Calculated properties

Compound & Case & Method & Remark & Result \\
\hline
reaction Co(acac)2* → Co(CH3C(O)CHC(CH2)O)(acac)* + H* on Si-terminated CoSi2(111) & acac: acetylacetonate & r2SCAN+rVV10//rev-vdW-DF2 & this method puts whole depositions too far uphill; may be bound too weakly, as this method favours another spin & ΔE of reaction with adsorbates at infinite separation -0.21 eV \\
Si40C44H60 model of a-SiC:H at 42 at% H & reaction Si-C + NH3 → Si-NH2 + H-C of one molecule with one Si-C bond, single typical site, bond length 1.9 Å, first shell of target Si: 4 C, of leaving C: 2 H and 2 Si, angles to the bond at C: 106°, 108°, 109° & rev-vdW-DF2 on r2SCAN+rVV10 geometries & the same calculation in r2SCAN+rVV10 missed its lab check on reaction energies; the glass is a bond-switching model & energy change on reaction, starting from the free gas and the gas-free glass (negative when favoured) 1.77 eV \\